DFT results

At the DFT (PBEsol) level, Ba2SrTi3O9 [Amm2] (+0.8% biaxial strain in the (001) plane) shows a lattice parameter a of 3.967 Å, a unit cell dimension b of 5.651 Å, a unit cell dimension c of 16.77 Å, a ρ of 5.741 g cm⁻³, a mean distance to the closest neighbouring atom of 2.071 Å and a minimum first-shell coordination distance d_min of Ti of 1.872 Å.